ordered RbNaTe0.5S0.5 (P4mm, #99); r²SCAN+rVV10 shifted to the HSE06 gap; refractive index at long wavelengths: 1.96; electronic permittivity: 3.83; refractive index at 589 nm: 2.06; birefringence at long wavelengths: 0.032; birefringence at 589 nm: 0.037; Abbe number: 12